Simulation summary

the gas-phase oxidative addition NbCp(CO)3 + SiH2Cl2 → NbH(SiHCl2)Cp(CO)3 was studied in ωB97M-V//ωB97X-D3(BJ), where its transmission coefficient κ (Eckart tunneling, highest TS, 100 °C) equals 1, its transmission coefficient κ (Eckart tunneling, highest TS, 200 °C) equals 1, its transmission coefficient κ (Eckart tunneling, highest TS, 300 °C) equals 1 and its transmission coefficient κ (Eckart tunneling, highest TS, 400 °C) equals 1.

Within ωB97M-V//ωB97X-D3(BJ), the gas-phase reaction SiH2Cl2 + CH3SH → SiHCl2SCH3 + H2 is found to have a transmission coefficient κ (Eckart tunneling, highest TS, 100 °C) of 4.2, a transmission coefficient κ (Eckart tunneling, highest TS, 200 °C) of 2.2, a transmission coefficient κ (Eckart tunneling, highest TS, 300 °C) of 1.7 and a transmission coefficient κ (Eckart tunneling, highest TS, 400 °C) of 1.4.

Within ωB97M-V//ωB97X-D3(BJ), the gas-phase silylation Sn(N(CH3)2)4 + Si2H6 → Sn(N(CH3)2)3(SiH3) + SiH3N(CH3)2 is found to have a transmission coefficient κ (Eckart tunneling, highest TS, 100 °C) of 1, a transmission coefficient κ (Eckart tunneling, highest TS, 200 °C) of 1, a transmission coefficient κ (Eckart tunneling, highest TS, 300 °C) of 1 and a transmission coefficient κ (Eckart tunneling, highest TS, 400 °C) of 1.

the gas-phase ligand exchange WH(O)Cl3 + AlH3 → WH2(O)Cl2 + AlH2Cl was studied in ωB97M-V//ωB97X-D3(BJ) (ωB97X-V for some structures), where its transmission coefficient κ (Eckart tunneling, highest TS, 100 °C) equals 1, its transmission coefficient κ (Eckart tunneling, highest TS, 200 °C) equals 1, its transmission coefficient κ (Eckart tunneling, highest TS, 300 °C) equals 1 and its transmission coefficient κ (Eckart tunneling, highest TS, 400 °C) equals 1.